(101̄1)-oriented ThCu₂ surface (space group P6/mmm), 10.1 Å film; PET-MAD-S 1.6 (machine-learned potential); surface energy: 1.22 J/m2
(112̄0)-oriented HgMg₃S₃Se surface (space group P3m1), 10.3 Å film; HSE03; calculated smallest direct gap: 2.563 eV
(112̄0)-oriented Ti₄CN₃ surface (space group R3̄m), 6.0 Å film; DFT-PBEsol; density of states within about 0.2 eV of the Fermi level: 0.499 states/eV per atom
WZrSi2 (space group Pmc21); DFT-PBE; volume: 15.9 Å³/atom
(001)-oriented rock-salt lead selenide surface, 18.5 Å film; DFT-HSE06; calculated band gap: 1.14 eV; vs measured: bulk PbSe (Fm-3m): band gap = 0.27 eV (approximate)
ScGa₄Al₃N₈ (space group Pm), neutral Al monovacancy (V_Al) (site 3 of 3), 32-atom cell, from the pure elements; DFT-r2SCAN; formation energy: 8.80 eV
chromium tribromide, two-dimensional crystal; DFT-r2SCAN (remark: doubtful: it includes the strain energy of another functional's geometry); formation energy: -1.21 eV/atom
(001)-oriented titanium nitride surface, 8.4 Å film; DFT-PBEsol; work function: 2.82 eV; vs measured: TiN (Fm-3m): work function = 3.74 eV (approximate value)
(0001)-oriented α-quartz silica surface, 9.1 Å film; DFT-PBEsol; ionization energy: 8.36 eV; vs measured: SiO2 (amorphous): ionisation energy = 9.4 eV
(110)-oriented B2 MgLa surface (space group Pm3̄m), 14.0 Å film; MACE-MPA-0 (machine-learned potential); surface energy: 0.68 J/m2
La₂Ni₃PdZn₃Ge₃ (space group P3m1); DFT-PBE (remark: doubtful: it includes the strain energy of another functional's geometry); energy of mixing from La2Pd4Zn3Ge3 and La2Ni4Zn3Ge3 in the P6/mmm structure: 8.918 meV/atom
(001)-oriented W₂MoSiGe₅ surface (space group C2), 6.7 Å film; DFT-PBE; work function: 4.45 eV
W₅Mo (space group Cmmm); DFT-PBEsol; density of states within about 0.2 eV of the Fermi level: 0.504 states/eV per atom
tetradymite-type Sb₂SeTe₂, neutral Se antisite on the Sb site (Se_Sb), under +2% of biaxial strain in the (0001) plane, 35-atom cell, from the pure elements; PBE+D3(BJ); formation energy: 1.21 eV
AgCu₂Al₃ (space group C2); DFT-r2SCAN; density of states within about 0.2 eV of the Fermi level: 0.280 states/eV per atom
(001)-oriented wolframite-type scandium tantalate surface, 7.6 Å film; DFT (LDA); calculated smallest direct gap: 2.924 eV